Calculated properties

According to PBEsol, Ag2ZnSnTe4 [I-4] (+0.75% biaxial strain in the (001) plane) has a calculated band gap E_g of 0.00 eV.
According to HISS, Ti2Ni [I4/mmm] (+2.4% biaxial strain in the (001) plane) has a lowest Γ-point phonon frequency excluding acoustic modes (imaginary reported as negative) of 161.7 cm-1.
At the PBEsol level, MgZn5Te6 [P3m1] (-1.6% biaxial strain in the (10-10) plane) shows a strain energy per atom of 4.005 meV per atom and a half-trace of the in-plane stress tensor (compression negative) of -1.411 GPa.
At the PBEsol level, TiZn2Sn [P4/mmm] (remark: without LO-TO splitting) shows a highest optical phonon frequency at Γ of 261 cm-1.
According to HSE06, ZrHfZn [I4mm] has a mean atomic volume of 20.3 Å3/atom.
According to LDA, In2B2O4SeS [Cm] (remark: doubtful: it includes the strain energy of another functional's geometry) has a formation energy per atom of -1.78 eV per atom.
At the PBEsol level, NbMn4Al intermetallic [F-43m] shows a mean atomic volume of 12.3 Å3/atom.
According to PET-OMat-S (machine-learned potential), Ti3In intermetallic [Pm-3m] has a formation energy per atom of -0.14 eV per atom.
At the PBEsol level, platinum palladium silicide (PtPdSi) [P4/nmm] shows a bulk modulus K of 215 GPa.
At the HSE06 level, L12 Ni3Si (+1% uniaxial strain along [110]) (remark: without LO-TO splitting) shows a highest optical phonon frequency at Γ of 332 cm-1.
According to PBEsol, Sn3GeO8 [P-4m2] (+2% biaxial strain in the (110) plane) (remark: doubtful) has a direction-averaged optical dielectric constant of 4.392 and a long-wavelength index of refraction (isotropic average) of 2.096.
According to HISS, calcium silver zinc phosphide (Ca3Ag2Zn2P4) [P-3m1] (remark: doubtful) has a calculated lowest direct band-gap energy E_dir of 0.367 eV.
At the PBEsol level, V3Mo intermetallic [Fm-3m] shows a N(E) within ~0.2 eV of E_F of 1.395 states/eV per atom, a mean Fermi velocity ⟨v_F⟩ of 4.257 10⁵ m/s, an orientationally averaged unscreened plasma frequency of 7.973 eV and a direction-averaged resistivity scaling figure of merit (ρ_0λ) of 4.128 10⁻¹⁶ Ω m².
According to PBEsol, chalcopyrite CuAlTe2 (at 0.5 GPa) (remark: without LO-TO splitting) has a highest optical phonon frequency at Γ of 320 cm-1.
At the PBEsol level, CuSbSe [Pmn2_1] shows a lowest Γ-point phonon frequency excluding acoustic modes (imaginary reported as negative) of 56.87 cm-1, an e-ph coupling constant of 0.568 and a mean free path l_e of conduction electrons at 300 K of 5.875 nm.
At the HSE06 level, Ra2Be4AsP3 [Amm2] shows a calculated band gap E_g of 0.94 eV.